LAK on r2SCAN geometries predicts that an O atom (bonded to 1 In, 1 Ga and 2 Zn; 3.55 Å from the defect) at interstitial H (charge +1; as a hydroxyl; nearest metals Zn at 2.5 Å, Ga at 2.5 Å, Zn at 2.5 Å, In at 2.7 Å and In at 2.7 Å) in amorphous mixed oxide of indium, gallium and zinc in the atomic proportions 2:1:2 (remark: such values missed their lab check; a learned potential made the glass; includes a lasting rearrangement of the glass) has a C_Q (e²qQ/h) of ¹⁷O of 2.22 MHz. HSE06 on r2SCAN geometries gives an O atom (bonded to 1 In and 2 Ga; to 3 Ga without the defect; 1.67 Å from the defect) at an O vacancy with two H 3.5 and 4.1 Å away (charge 0; as two H on metals; the missing O was bonded to 1 In and 2 Ga; the metals nearest to the vacant site are Ga at 2.0 Å, In at 2.0 Å, Ga at 2.3 Å, In at 3.0 Å and In at 3.5 Å) in In-Ga-O in the amorphous phase (In:Ga at. ratio 1:2) (remark: such values missed their lab check; a learned potential made the glass) a C_Q (e²qQ/h) of ¹⁷O of 6.85 MHz. LAK on r2SCAN geometries predicts that an O atom (bonded to 3 In and 1 Zn; 2.70 Å from the defect) at an O vacancy holding two H (charge 0; as two H on metals; the missing O was bonded to 4 In; nearest metals In at 1.7 Å, In at 2.4 Å, In at 2.4 Å, In at 2.8 Å and Zn at 3.7 Å) in In-Zn-O in the amorphous phase (In:Zn at. ratio 2:1) (remark: such values missed their lab check; a learned potential made the glass; includes a lasting rearrangement of the glass; the sign means little, as η is near 1) has a C_Q (e²qQ/h) of ¹⁷O of -1.88 MHz. r2SCAN gives an O atom (bonded to 1 Ga and 3 Zn; 3.46 Å from the defect) at an O vacancy with one H 2.2 Å away (charge -1; as H on metal; the missing O was bonded to 1 Ga and 3 Zn; the metals nearest to the vacant site are Ga at 1.5 Å, Zn at 1.7 Å, Zn at 1.8 Å, Zn at 2.0 Å and Ga at 3.3 Å) in Ga-Zn-O in the amorphous phase (Ga:Zn at. ratio 1:1) (remark: such values missed their lab check; a learned potential made the glass; metals trap two of the electrons) a C_Q (e²qQ/h) of ¹⁷O of -3.04 MHz and a quadrupolar asymmetry of 0.79. LAK on r2SCAN geometries gives an O atom (bonded to 1 In and 2 Ga; 2.93 Å from the defect) at an O vacancy holding two H (charge +2; as one H on metal and a hydroxyl; the missing O was bonded to 1 In, 1 Ga and 1 Zn; nearest metals Ga at 2.0 Å, In at 2.2 Å, Zn at 2.2 Å, Ga at 3.2 Å and Ga at 3.8 Å) in amorphous mixed oxide of indium, gallium and zinc in the atomic proportions 1:4:1 (remark: such values missed their lab check; a learned potential made the glass) a C_Q (e²qQ/h) of ¹⁷O of 5.43 MHz. HSE06 on r2SCAN geometries predicts that an O atom (of a hydroxyl; neighbours Zn at 2.16 Å (which has 4 O), Zn at 2.19 Å (4 O), Zn at 2.19 Å (4 O); H at 0.974 Å; 0.97 Å from the defect) at interstitial H (charge -1; as a hydroxyl; nearest metals Zn at 2.3 Å, Zn at 2.5 Å, Zn at 2.8 Å, Zn at 3.0 Å and Zn at 3.4 Å) in Ga-Zn-O in the amorphous phase (Ga:Zn at. ratio 1:5) (remark: such values missed their lab check; a learned potential made the glass; metals trap two of the electrons, and in HSE06 such forms are almost never as stable as charge +1; includes a lasting rearrangement of the glass) has a C_Q (e²qQ/h) of ¹⁷O of -5.62 MHz and a quadrupolar asymmetry of 0.31. HSE06 on r2SCAN geometries predicts that an O atom (bonded to 1 In and 2 Ga; 3.02 Å from the defect) at an O vacancy (charge +2; the missing O was bonded to 3 In; nearest metals In at 2.7 Å, In at 2.7 Å, Ga at 2.8 Å, In at 2.9 Å and In at 3.2 Å) in In-Ga-O in the amorphous phase (In:Ga at. ratio 1:1) (remark: such values missed their lab check; a learned potential made the glass) has a C_Q (e²qQ/h) of ¹⁷O of 5.18 MHz. r2SCAN gives an O atom (bonded to 1 In, 1 Ga and 1 Zn; 2.74 Å from the defect) at an O vacancy holding two H (charge 0; as two H on metals; the missing O was bonded to 2 Ga and 1 Zn; nearest metals Zn at 1.7 Å, Ga at 1.9 Å, Ga at 2.1 Å, Ga at 3.1 Å and Zn at 3.3 Å) in amorphous In-Ga-Zn oxide (In:Ga:Zn = 1:2:1) (remark: such values missed their lab check; a learned potential made the glass) a C_Q (e²qQ/h) of ¹⁷O of 5.01 MHz and a quadrupolar asymmetry of 0.74.